Calculations on Ca2AgCuS2F2 (space group P-4m2) with optB88-vdW yield a calculated min. direct gap of 1.367 eV. Calculations on hafnium silicate (space group Cmmm) ((010) biaxial strain, ε = +1.2%) with hybrid DFT (HSE06) yield a calculated min. direct gap of 3.495 eV, a hole effective mass (harmonic mean over directions) of 1.616 mₑ, an E_strain of 6.924 meV atom⁻¹ and an average of the two in-plane principal stresses (tension taken as positive) of 9.384 GPa. Calculations on CdPb3S3Se (space group R3m) with hybrid DFT (HSE06) yield a calculated min. direct gap of 1.136 eV. Calculations on InAl3P2As2 (space group R3m) with hybrid DFT (HSE06) yield a calculated min. direct gap of 2.517 eV. With PBEsol+D3(BJ), we obtain for BeAs2 (space group C2/c) (+1.6% biaxial strain in the (001) plane) a calculated min. direct gap of 0.254 eV. Calculations on CsRbSn2O3 (space group R-3m) (+3.6% shear strain between [1-100] and [0001]) with r2SCANh yield a calculated min. direct gap of 1.903 eV. With LC-ωPBE, we obtain for carbon dioxide (space group P42/mnm) (under 6 GPa pressure) a calculated min. direct gap of 15.21 eV. Calculations on C4H6N6O3 (space group C2/c) ((001) biaxial strain, ε = -2.4%) with HSE06+D3 yield a calculated min. direct gap of 3.225 eV.